We ran r2SCAN meta-GGA on an O atom (bonded to 1 In, 1 Ga and 2 Zn; to 1 In and 3 Zn without the defect; 3.56 Å from the defect) at interstitial H (charge -1; as a hydroxyl; nearest metals Zn at 2.4 Å, Zn at 2.6 Å, In at 2.8 Å, Zn at 3.2 Å and In at 3.3 Å) in low-density amorphous structure of InGaZnO$_{4}$ at 5.53 grams per cubic centimetre (remark: such values missed their lab check; a learned potential made the glass; metals trap two of the electrons, and in HSE06 such forms are almost never as stable as charge +1; the sign means little, as η is near 1) and found that its oxygen-17 quadrupolar coupling C_Q is -3.31 MHz and its asymmetry parameter η of the electric field gradient tensor is 0.99.